DFT results

We ran PBEsol+U on trigonal Ba3TaTi2O9 (P-3m1) (remark: doubtful: it includes the strain energy of another functional's geometry) and found that its mixing energy relative to BaTiO3 and BaTaO3 in the Pm-3m structure is -33 meV/atom. When the orthorhombic Nb6Mo5Ru (0 0 1) surface (Immm) (6.8 Å thick layer) is calculated with r2SCAN+D3(BJ)-ATM, the average DOS within approximately ±0.2 eV of the Fermi level is 1.149 states/eV per atom. When tetragonal Ag2HgGeS4 (I-42m) is calculated with RS-DDH+SOC, the calculated largest eigenvalue gap in the neighborhood of the Fermi level is 1.111 eV and the calculated occupied-unoccupied gap is 1.111 eV. We ran rVV10 on a sheet of monoclinic HfTaS2Se2 (C2/m) (4 layers thick) and found that its workfunction is 5.14 eV.